Calculated properties

[r2SCAN with spin-orbit coupling] TlGa4AsP4 (I-4, #82): split-off energy Δ_0 at the VBM in r²SCAN = 0.174 eV, r2SCAN spin splitting at the valence band maximum = 0.000 meV, valence-band-edge Rashba constant calculated with r²SCAN = 0.06 eV Å, proportion of spin along one axis at the top of the valence band (r2SCAN meta-GGA) = 50 %, overall uniaxial spin fraction at the valence band maximum in r²SCAN = 50 %
[r2SCAN with spin-orbit coupling] K3TeF (Pm-3m, #221): split-off energy Δ_0 at the VBM in r²SCAN = 0.695 eV, r2SCAN spin splitting at the valence band maximum = 0.000 meV, valence-band-edge Rashba constant calculated with r²SCAN = 0.00 eV Å, r²SCAN spin-splitting energy ΔE at the CBM = 0.000 meV, r2SCAN Rashba coefficient α_R at the CBM = 0.00 eV Å
[r2SCAN with spin-orbit coupling] YSiTe3 (R-3): split-off energy Δ_0 at the VBM in r²SCAN = 0.782 eV, r2SCAN spin splitting at the valence band maximum = 0.000 meV, valence-band-edge Rashba constant calculated with r²SCAN = 0.00 eV Å, r²SCAN spin-splitting energy ΔE at the CBM = 0.000 meV, r2SCAN Rashba coefficient α_R at the CBM = 0.00 eV Å
[r2SCAN with spin-orbit coupling] half-Heusler TiNiSn (F-43m): split-off energy Δ_0 at the VBM in r²SCAN = 0.027 eV, r2SCAN spin splitting at the valence band maximum = 0.000 meV, r²SCAN spin-splitting energy ΔE at the CBM = 4 meV, r2SCAN Rashba coefficient α_R at the CBM = 0.17 eV Å, fraction of the CBM spin texture along a single axis (r2SCAN) = 50 %